DFT results

We ran harmonic transition-state theory on RPBE//rev-vdW-DF2 on the reaction SiI2* → SiI* + I* on Si-terminated NiSi2(111) (remark: no saddle, as the path falls straight to the products; a reactant or product has no intact minimum) and found that its log10 of the reverse rate constant in s⁻¹ at 300 °C, per site at unit coverages is 10.3. When the elementary step SiCl3CH3* → SiCl2CH3* + Cl* on the Si-terminated (011) surface of MnP-type RhSi (axes b < a < c) is calculated with harmonic transition-state theory on RPBE//rev-vdW-DF2, the log10 of the reverse rate constant in s⁻¹ at 300 °C, per site at unit coverages is -4.5 and the log10 of the fraction of gas-phase collisions with the surface that lead to reaction at 300 °C is -16.9.